At the PBEsol level, intermetallic Sc3Au2Pt (No. 123) shows a lowest zone-centre optic mode frequency (negative when imaginary) of 53.46 1/cm. According to BEEF-vdW, intermetallic Co2NiAl (No. 123) (at a pressure of 6 GPa) has a lowest zone-centre optic mode frequency (negative when imaginary) of 189.8 1/cm. At the PBEsol level, LiCa2AgBr6 (R3) (+1.5% uniaxial strain along [1-100]) shows a lowest zone-centre optic mode frequency (negative when imaginary) of 43.74 1/cm. At the PET-OMAD-S+D3(BJ) (machine-learned potential) level, InSbSSe2 (No. 156) shows a lowest zone-centre optic mode frequency (negative when imaginary) of 47.95 1/cm. At the HSE06 level, intermetallic W6RhNi (No. 200) shows a lowest zone-centre optic mode frequency (negative when imaginary) of -63.44 1/cm. According to rVV10, SeTe2 (No. 1) (remark: doubtful: the cells may differ in a second way, such as a distortion that only some of them made, so their differences needn't come from the stated change) has a lowest zone-centre optic mode frequency (negative when imaginary) of 45.49 1/cm. At the PBEsol level, BaPt3B2 (P6/mmm) shows a lowest zone-centre optic mode frequency (negative when imaginary) of -57.97 1/cm. At the MACE-MPA-0 (machine-learned potential) level, CdHgSeTe (No. 6) (+0.8% [001] uniaxial strain) shows a lowest zone-centre optic mode frequency (negative when imaginary) of 22.70 1/cm. According to PET-OMat-S (machine-learned potential), silver cobalt palladium arsenide (AgCoPd2As2) (No. 115) has a lowest zone-centre optic mode frequency (negative when imaginary) of 27.71 1/cm. According to PBEsol, potassium thallium sulfide (KTlS) (No. 11) has a lowest zone-centre optic mode frequency (negative when imaginary) of 46.03 1/cm, an orientationally averaged electronic relative permittivity ε_r,∞ of 5.849 and a directionally averaged long-wavelength refractive index of 2.418. According to MACE-MPA-0 (machine-learned potential), intermetallic Nb10CrRe (No. 139) has a lowest zone-centre optic mode frequency (negative when imaginary) of 68.50 1/cm. At the PBEsol level, hexagonal close-packed Ti (-1.2% isotropic strain within the (10-10) plane) shows a lowest zone-centre optic mode frequency (negative when imaginary) of 126.7 1/cm. At the PBEsol level, intermetallic SrLiBi (No. 194) shows a lowest zone-centre optic mode frequency (negative when imaginary) of 55.35 1/cm. At the PET-OMat-S (machine-learned potential) level, intermetallic MgPd2Sn (No. 225) shows a lowest zone-centre optic mode frequency (negative when imaginary) of 88.59 1/cm. According to r2SCAN, intermetallic Pt3Cu2 (No. 166) (at a pressure of 12 GPa) has a lowest zone-centre optic mode frequency (negative when imaginary) of 50.65 1/cm. According to CHGNet 0.3.0+D3(BJ) (machine-learned potential), orthorhombic CuGeO3 (Pmma) (-1.5% uniaxial strain along [010]) (remark: not the ground state) has a lowest zone-centre optic mode frequency (negative when imaginary) of 54.92 1/cm. According to HSE06, CuSnAsTe (No. 160) has a lowest zone-centre optic mode frequency (negative when imaginary) of 40.74 1/cm. According to MACE-MPA-0+D3(BJ) (machine-learned potential), cesium rubidium rhenium oxide (CsRb2ReO4) (No. 82) has a lowest zone-centre optic mode frequency (negative when imaginary) of 54.63 1/cm. According to HSE06, intermetallic SrMgIn2Zn2 (No. 164) has a lowest zone-centre optic mode frequency (negative when imaginary) of 33.18 1/cm. According to r2SCAN, yttrium copper oxide (Y2CuO2) (No. 139) has a lowest zone-centre optic mode frequency (negative when imaginary) of 67.03 1/cm. According to PBEsol, nickel germanide (NiGe) (No. 129) (-4.5% equibiaxial strain in (110), other strain components zero) has a lowest zone-centre optic mode frequency (negative when imaginary) of 128.2 1/cm. At the r2SCAN level, CdHg5S4Te2 (P3m1) (+1% uniaxial strain along [11-20]) shows a lowest zone-centre optic mode frequency (negative when imaginary) of 13.06 1/cm. According to optPBE-vdW, In4PAsSb2 (No. 25) (-0.5% isotropic strain within the (001) plane) has a lowest zone-centre optic mode frequency (negative when imaginary) of 32.18 1/cm. According to PBEsol, In6NP4As (No. 156) (at a pressure of 1 GPa) has a lowest zone-centre optic mode frequency (negative when imaginary) of 29.87 1/cm. At the r2SCAN level, CuPS3 (No. 136) (+2.4% [001] uniaxial strain) shows a lowest zone-centre optic mode frequency (negative when imaginary) of 42.73 1/cm, an orientationally averaged electronic relative permittivity ε_r,∞ of 6.597 and a directionally averaged long-wavelength refractive index of 2.568. According to PBEsol, ZrSi2C3 (No. 44) (-1.5% [010] uniaxial strain) has a lowest zone-centre optic mode frequency (negative when imaginary) of 163.4 1/cm. At the PBEsol level, SrCaGe2Se4 (P2/m) (+2.4% biaxial strain in the (001) plane) shows a lowest zone-centre optic mode frequency (negative when imaginary) of -34.85 1/cm. At the r2SCAN level, SrGa4O7 (C2/c) shows a lowest zone-centre optic mode frequency (negative when imaginary) of 74.40 1/cm, an orientationally averaged electronic relative permittivity ε_r,∞ of 3.111 and a directionally averaged long-wavelength refractive index of 1.764. At the PBEsol level, indium manganese vanadium bromide (InMnVBr6) (No. 149) shows a lowest zone-centre optic mode frequency (negative when imaginary) of 35.61 1/cm. According to PBEsol, intermetallic Fe5Ni (No. 123) (under uniaxial strain of +3% in the [001] direction, other dimensions fixed) (remark: not the ground state) has a lowest zone-centre optic mode frequency (negative when imaginary) of 79.53 1/cm. At the HSE06 level, intermetallic BaCaAu2Ag2 (No. 164) (at a pressure of 2 GPa) shows a lowest zone-centre optic mode frequency (negative when imaginary) of 47.78 1/cm. At the r2SCAN+D3(BJ) level, vanadium molybdenum telluride (V2MoTe6) (No. 12) shows a lowest zone-centre optic mode frequency (negative when imaginary) of 58.59 1/cm.